Calculated properties

At the LAK on r²SCAN geometries level, an O atom (bonded to 1 In and 3 Ga at 1.88 to 2.55 Å) in amorphous In-Ga-Zn oxide (In:Ga:Zn = 2:3:1) (defect-free, quenched sample 3) (remark: such values missed their lab check; a learned potential made the glass) shows an electric quadrupole coupling constant C_Q of the O-17 nucleus of 4.41 MHz. At the LAK on r²SCAN geometries level, an O atom (bonded to 3 Zn; to 4 Zn without the defect; 3.19 Å from the defect) at an O vacancy holding two H (charge 0; as two H on metals; the missing O was bonded to 4 Zn; nearest metals Zn at 1.7 Å, Zn at 2.0 Å, Zn at 2.5 Å, Zn at 3.1 Å and Zn at 3.4 Å) in amorphous indium-zinc oxide (1:3 In:Zn) (remark: such values missed their lab check; a learned potential made the glass; includes a lasting rearrangement of the glass) shows an electric quadrupole coupling constant C_Q of the O-17 nucleus of 4.64 MHz. According to r²SCAN with semicore states, an O atom (bonded to 2 In and 2 Zn at 2.04 to 2.14 Å) in amorphous multicomponent oxide with In, Ga and Zn cations in a mole ratio of 5:1:3 (pristine structure from quench run 6) (remark: such values missed their lab check; a learned potential made the glass) has an electric quadrupole coupling constant C_Q of the O-17 nucleus of 4.43 MHz. At the LAK on r²SCAN geometries level, an O atom (bonded to 2 Ga and 1 Zn; 2.48 Å from the defect) at an O vacancy holding two H (charge +2; as one H on metal and a hydroxyl; the missing O was bonded to 2 Ga and 1 Zn; nearest metals Ga at 1.7 Å, Zn at 2.0 Å, Ga at 2.5 Å, Zn at 2.9 Å and Ga at 3.1 Å) in amorphous Ga-Zn oxide (Ga:Zn = 2:1) (remark: such values missed their lab check; a learned potential made the glass; includes a lasting rearrangement of the glass) shows an electric quadrupole coupling constant C_Q of the O-17 nucleus of 5.26 MHz.